r2SCAN meta-GGA gives Be diffusion by exchange with a vacancy in WSi2 (tungsten disilicide) in No. 139 (occupying the Si lattice site, associated with a missing Si atom) (remark: this method missed its lab check; may not be converged with the cell's size) a diffusion activation energy at constant vacancy concentration of 1.14 eV.

optB86b-vdW on r2SCAN geometries predicts that Sn diffusion by exchange with a vacancy in MoC (molybdenum monocarbide) in No. 187 (occupying the C lattice site, associated with a missing C atom) (remark: the same calculation in r2SCAN missed its lab check; an upper bound) has a diffusion activation energy at constant vacancy concentration of 2.45 eV.

optB86b-vdW on r2SCAN geometries gives Zr diffusion by exchange with a vacancy in HfC (hafnium monocarbide) in No. 225 (occupying the Hf lattice site, associated with a missing Hf atom) (remark: the same calculation in r2SCAN missed its lab check; a lower path may be missing) a diffusion activation energy at constant vacancy concentration of 4.76 eV.

optB86b-vdW on r2SCAN geometries predicts that Ge diffusion by exchange with a vacancy in IrO2 (iridium dioxide) in No. 136 (occupying the Ir lattice site, associated with a missing Ir atom) (remark: the same calculation in r2SCAN missed its lab check) has a diffusion activation energy at constant vacancy concentration of 4.55 eV.

optB86b-vdW on r2SCAN geometries predicts that Cd diffusion by exchange with a vacancy in Ta2N (ditantalum nitride) in No. 162 (occupying the Ta lattice site, associated with a missing Ta atom) (remark: the same calculation in r2SCAN missed its lab check) has a diffusion activation energy at constant vacancy concentration of 3.41 eV.

r2SCAN meta-GGA gives Ga diffusion by exchange with a vacancy in Ni2Al3 in No. 164 (occupying the Ni lattice site, associated with a missing Ni atom) (remark: this method missed its lab check; the whole cell distorts, so it may depend on the cell's size; an upper bound) a diffusion activation energy at constant vacancy concentration of 2.77 eV.

RPBE on r2SCAN geometries predicts that Mo diffusion by exchange with a vacancy in TaN (tantalum mononitride) in No. 189 (occupying the Ta lattice site, associated with a missing Ta atom) (remark: the same calculation in r2SCAN missed its lab check; may not be converged with the cell's size) has a diffusion activation energy at constant vacancy concentration of 3.82 eV.

optB86b-vdW on r2SCAN geometries predicts that Rh diffusion by exchange with a vacancy in TiAl3 (titanium trialuminide) in No. 139 (initial configuration Rh on Al site plus V(Al), ground-state pair has Rh shifted to the Ti site) (remark: the same calculation in r2SCAN missed its lab check) has a diffusion activation energy at constant vacancy concentration of 0.77 eV.